Calculated properties

Task: estimate the r2SCAN with a full core hole result for an O atom (neighbours Ga at 1.91 Å (which has 5 O), Ga at 1.92 Å (5 O), Zn at 2.02 Å (5 O); 2.94 Å from the defect) at an O vacancy (charge 0; the missing O was bonded to 2 Ga and 2 Zn; nearest metals Ga at 1.5 Å, Ga at 1.7 Å, Zn at 2.5 Å, Zn at 2.6 Å and Ga at 3.3 Å) in a-GaZnO (Ga:Zn = 5:1) (1 eV smearing, energy calibration from the experimental ZnO peak position) (remark: such values missed their lab check; a learned potential made the glass).
Answer: O K-edge absorption onset at a cross section of 0.25 Mb 531.99 eV, centre of gravity of the oxygen K-edge X-ray absorption spectrum over 528–548 eV 538.90 eV, O K-edge XANES peak energy (peak 1 of 3) 534.9 eV, photon energy of O K-edge absorption peak 2 of 3 539.8 eV and O K-edge photoabsorption peak location (no. 3 of 3) 542.0 eV

Q: What does r2SCAN with half a core hole give for an O atom (neighbours Ga at 1.84 Å (which has 4 O), In at 2.16 Å (6 O), In at 2.18 Å (6 O), In at 2.52 Å (6 O)) in a-InGaO (In:Ga = 3:1) (defect-free, melt-quenched sample 5, broadened by 1 eV, energy scale aligned to the experimental peak of ZnO) (remark: such values missed their lab check; a learned potential made the glass)?
A: The O K-edge absorption onset at a cross section of 0.25 Mb is 532.13 eV, the centre of gravity of the oxygen K-edge X-ray absorption spectrum over 528–548 eV is 538.57 eV, the O K-edge XANES peak energy (peak 1 of 3) is 534.3 eV, the photon energy of O K-edge absorption peak 2 of 3 is 539.1 eV and the O K-edge photoabsorption peak location (no. 3 of 3) is 541.4 eV.

Q: What does r2SCAN with half a core hole give for an O atom (neighbours Ga at 1.86 Å (which has 4 O), Zn at 2.06 Å (5 O), In at 2.22 Å (6 O)) in a-InGaZnO4 cooled at a rate of 270 × 10¹² K/s (defect-free, melt-quenched sample 7, broadened by 1 eV, energy scale aligned to the experimental peak of ZnO) (remark: such values missed their lab check; a learned potential made the glass)?
A: The O K-edge absorption onset at a cross section of 0.25 Mb is 531.60 eV, the centre of gravity of the oxygen K-edge X-ray absorption spectrum over 528–548 eV is 538.39 eV, the O K-edge XANES peak energy (peak 1 of 3) is 534.5 eV, the photon energy of O K-edge absorption peak 2 of 3 is 538.0 eV and the O K-edge photoabsorption peak location (no. 3 of 3) is 544.0 eV.

Q: What does r2SCAN with half a core hole give for an O atom (neighbours Zn at 1.88 Å (which has 3 O), Zn at 1.96 Å (4 O), Zn at 2.00 Å (4 O), Zn at 2.08 Å (4 O)) in a-GaZnO (Ga:Zn = 1:5) (defect-free, melt-quenched sample 4, broadened by 1 eV, energy scale aligned to the experimental peak of ZnO) (remark: such values missed their lab check; a learned potential made the glass)?
A: The O K-edge absorption onset at a cross section of 0.25 Mb is 531.84 eV, the centre of gravity of the oxygen K-edge X-ray absorption spectrum over 528–548 eV is 538.96 eV, the O K-edge XANES peak energy (peak 1 of 3) is 534.6 eV, the photon energy of O K-edge absorption peak 2 of 3 is 537.5 eV and the O K-edge photoabsorption peak location (no. 3 of 3) is 541.2 eV.

Task: estimate the LAK with a full core hole on r2SCAN geometries result for an O atom (neighbours Zn at 2.05 Å (which has 5 O), Zn at 2.08 Å (4 O), Zn at 2.09 Å (4 O), Zn at 2.11 Å (5 O), Zn at 2.36 Å (6 O)) in a-InZnO (In:Zn = 1:2) (defect-free, melt-quenched sample 3, broadened by 1 eV, energy scale aligned to the experimental peak of ZnO) (remark: such values missed their lab check; a learned potential made the glass).
Answer: O K-edge absorption onset at a cross section of 0.25 Mb 531.70 eV, centre of gravity of the oxygen K-edge X-ray absorption spectrum over 528–548 eV 538.17 eV, O K-edge XANES peak energy (peak 1 of 3) 533.8 eV, photon energy of O K-edge absorption peak 2 of 3 540.0 eV and O K-edge photoabsorption peak location (no. 3 of 3) 546.6 eV

Q: What does r2SCAN with a full core hole give for an O atom (neighbours Zn at 1.97 Å (which has 4 O), Zn at 1.98 Å (4 O), Zn at 2.09 Å (4 O), In at 2.10 Å (6 O)) in a-InZnO (In:Zn = 1:5) (defect-free, melt-quenched sample 6, broadened by 1 eV, energy scale aligned to the experimental peak of ZnO) (remark: such values missed their lab check; a learned potential made the glass)?
A: The O K-edge absorption onset at a cross section of 0.25 Mb is 532.13 eV, the centre of gravity of the oxygen K-edge X-ray absorption spectrum over 528–548 eV is 538.67 eV, the O K-edge XANES peak energy (peak 1 of 4) is 533.7 eV, the photon energy of O K-edge absorption peak 2 of 4 is 537.9 eV, the O K-edge photoabsorption peak location (no. 3 of 4) is 543.5 eV and the E_peak (O K-edge XAS, peak 4 of 4) is 547.2 eV.

Q: What does LAK with a full core hole on r2SCAN geometries give for an O atom (neighbours Ga at 1.84 Å (which has 4 O), Zn at 1.90 Å (4 O), Zn at 1.94 Å (4 O)) in amorphous Ga-Zn oxide (Ga:Zn = 1:1) (defect-free, quenched sample 8, 1 eV broadening, energy scale calibrated to ZnO's measured peak) (remark: such values missed their lab check; a learned potential made the glass)?
A: The O K-edge absorption onset at a cross section of 0.25 Mb is 532.13 eV, the centre of gravity of the oxygen K-edge X-ray absorption spectrum over 528–548 eV is 538.49 eV, the O K-edge XANES peak energy (peak 1 of 2) is 536.0 eV and the photon energy of O K-edge absorption peak 2 of 2 is 543.5 eV.

Task: estimate the r2SCAN with half a core hole result for a random O atom in non-crystalline In–Ga–Zn oxide with [In]:[Ga]:[Zn] = 5:1:6 (no defects introduced) (remark: such values missed their lab check; a learned potential made the glass).
Answer: mean O K-edge absorption onset over 56 sites (cross-section threshold 0.25 Mb, 1 eV broadening, calibrated to the measured ZnO peak) 531.56 eV, minimum O K-edge absorption onset over 56 sites (cross-section threshold 0.25 Mb, 1 eV broadening, calibrated to the measured ZnO peak) 530.55 eV, O K-edge onset (σ = 0.25 Mb, 1 eV broadening, calibrated to expt. ZnO peak, max. of 56 sites) 532.51 eV, site-to-site variation in the oxygen K-edge onset (1σ, 56 sites) 0.44 eV, mean O K-edge leading-edge position at 0.25 Mb for the 3 sites with 2 In and 1 Zn in the first coordination shell (1 eV broadening, calibrated to the experimental ZnO peak position) 530.87 eV and mean O K-edge leading-edge position at 0.25 Mb for the 11 sites with 2 In and 2 Zn in the first coordination shell (1 eV broadening, calibrated to the experimental ZnO peak position) 531.32 eV

Task: estimate the r2SCAN with half a core hole result for an O atom (neighbours Zn at 2.05 Å (which has 4 O), In at 2.07 Å (5 O), In at 2.22 Å (6 O), In at 2.40 Å (6 O)) in non-crystalline In–Ga–Zn oxide with [In]:[Ga]:[Zn] = 10:1:1 (defect-free, melt-quenched sample 6, broadened by 1 eV, energy scale aligned to the experimental peak of ZnO) (remark: such values missed their lab check; a learned potential made the glass).
Answer: O K-edge absorption onset at a cross section of 0.25 Mb 531.36 eV, centre of gravity of the oxygen K-edge X-ray absorption spectrum over 528–548 eV 538.45 eV, O K-edge XANES peak energy (peak 1 of 3) 533.7 eV, photon energy of O K-edge absorption peak 2 of 3 537.4 eV and O K-edge photoabsorption peak location (no. 3 of 3) 547.2 eV

Q: What does r2SCAN with half a core hole give for an O atom (neighbours Ga at 2.01 Å (which has 5 O), In at 2.16 Å (5 O), In at 2.24 Å (4 O), In at 2.34 Å (6 O); 2.62 Å from the defect) at an O vacancy (charge +2; the missing O was bonded to 2 In and 1 Ga; nearest metals In at 2.3 Å, In at 2.4 Å, Ga at 3.3 Å, In at 3.4 Å and In at 3.6 Å) in a-InGaO (In:Ga = 1:1) (1 eV smearing, energy calibration from the experimental ZnO peak position) (remark: such values missed their lab check; a learned potential made the glass)?
A: The O K-edge absorption onset at a cross section of 0.25 Mb is 531.48 eV, the centre of gravity of the oxygen K-edge X-ray absorption spectrum over 528–548 eV is 538.24 eV, the O K-edge XANES peak energy (peak 1 of 4) is 533.1 eV, the photon energy of O K-edge absorption peak 2 of 4 is 534.8 eV, the O K-edge photoabsorption peak location (no. 3 of 4) is 540.3 eV and the E_peak (O K-edge XAS, peak 4 of 4) is 546.7 eV.

Q: What does LAK with a full core hole on r2SCAN geometries give for an O atom (neighbours Ga at 1.80 Å (which has 4 O), Ga at 1.81 Å (4 O); 1.99 Å from the defect) at an O vacancy (charge 0; the missing O was bonded to 2 In and 1 Ga; nearest metals In at 1.7 Å, In at 1.7 Å, Ga at 2.6 Å, Ga at 3.1 Å and Ga at 3.3 Å) in a-InGaO (In:Ga = 2:1) (1 eV smearing, energy calibration from the experimental ZnO peak position) (remark: such values missed their lab check; a learned potential made the glass; it may ionize in a larger cell)?
A: The O K-edge absorption onset at a cross section of 0.25 Mb is 531.70 eV, the centre of gravity of the oxygen K-edge X-ray absorption spectrum over 528–548 eV is 538.54 eV, the O K-edge XANES peak energy (peak 1 of 2) is 534.6 eV and the photon energy of O K-edge absorption peak 2 of 2 is 544.7 eV.

Task: estimate the LAK with a full core hole on r2SCAN geometries result for an O atom (neighbours In at 2.09 Å (which has 6 O), In at 2.12 Å (6 O), In at 2.15 Å (6 O)) in amorphous In-Ga-Zn oxide (In:Ga:Zn = 3:1:1) (defect-free, quenched sample 5, 1 eV broadening, energy scale calibrated to ZnO's measured peak) (remark: such values missed their lab check; a learned potential made the glass).
Answer: O K-edge absorption onset at a cross section of 0.25 Mb 531.31 eV, centre of gravity of the oxygen K-edge X-ray absorption spectrum over 528–548 eV 538.23 eV, O K-edge XANES peak energy (peak 1 of 2) 532.9 eV and photon energy of O K-edge absorption peak 2 of 2 538.7 eV